Crystal & Symmetry & System & Theory & Remark & Result \\
\hline
V2CoNi2Si4 & I4mm & (100) surface, 7.5 Å film & GGA-PBEsol & - & work function φ 4.47 eV \\
Zn$_{2}$Au$_{2}$LaMg(11$\bar{2}$0) surface & P$\bar{3}$m1 & d$_{slab}$ = 8.9 Å & AM05 & doubtful: it includes the strain energy of another functional's geometry & surface energy σ 1.29 J/m² \\
RaPbTeO6 & P312 & - & GGA-PBEsol & doubtful & hole eff. mass (directional harmonic avg.) 2.656 m₀ \\
Ni$_{2}$Pt$_{7}$(11$\bar{2}$0) surface & P$\bar{3}$1m & d$_{slab}$ = 7.1 Å & HSE & doubtful: it includes the strain energy of another functional's geometry & surface energy σ 2.02 J/m² \\
SnMn$_{3}$(0001) surface & P6$_{3}$/mmc & d$_{slab}$ = 8.5 Å & r²SCAN & doubtful & work function φ 4.25 eV \\
AgAuCu4Ga2Te8 & Imm2 & - & GGA-PBEsol & - & DOS within ~0.4 eV of E$_{F}$ 0.449 states/eV per atom; maximum phonon frequency at Γ (simulation cell) 207.5 1/cm; mixing enthalpy with respect to Amm2 AuCu$_{2}$GaTe$_{4}$ and Amm2 AgCu$_{2}$GaTe$_{4}$ -0.297 meV atom⁻¹ \\
CoRu$_{3}$Sc$_{4}$ & I4/mmm & neutral C interstitial, supercell size: 32 atoms & r²SCAN & doubtful & DOS within ~0.4 eV of E$_{F}$ 0.619 states/eV per atom \\
Heusler AlCo$_{2}$Zr & - & Pb replacing Al, substituted fraction x = 1/8 & PET-OMat-S (machine-learned potential) & - & ΔE$_{sub}$ 2.01 eV \\
MoWVSnS8 & Cm & - & r2SCAN+D3(BJ) & - & mean W–neighbor distance (6 nearest neighbors) 2.424 Å; mean Mo–neighbor distance (6 nearest neighbors) 2.432 Å \\
GaCd$_{2}$AgS$_{4}$(100) surface & I$\bar{4}$2m & d$_{slab}$ = 8.6 Å & GGA-PBEsol & - & E$_{vac}$ − E$_{CBM}$ 4.81 eV \\
ZnPd$_{2}$Ba$_{6}$ & P$\bar{3}$1m & - & HSE & doubtful: it includes the strain energy of another functional's geometry & formation enthalpy -0.37 eV/atom \\
Fe5Al8 & I-43m & Mo substituting for Al (12-fold site), 1 in 16 & r²SCAN & doubtful & cell spin magnetic moment 19.78 Bohr magnetons \\
Al$_{5}$MoNbTi & P4/mmm & neutral Al vacancy (next to 6 Al, 2 Mo, 2 Nb and 2 Ti), 32-atom supercell, referenced to the pure elements & BEEF-vdW & - & formation energy 2.01 eV \\
KNa3H4S4 & P1 & - & TASK & - & CBM effective mass 0.65 m₀ \\
Ca$_{5}$As$_{4}$P$_{4}$ & C2/m & neutral Ca vacancy (site 2 of 3), supercell size: 26 atoms & GGA-PBEsol & doubtful: the moment doesn't fit the electron count, so bands are partly filled on this k-mesh & calculated largest energy gap near the Fermi level 0.737 eV; calculated highest occupied to lowest unoccupied eigenvalue gap 0.000 eV \\
AgAu$_{2}$ & Pnma & - & r²SCAN & - & formation enthalpy -0.07 eV/atom \\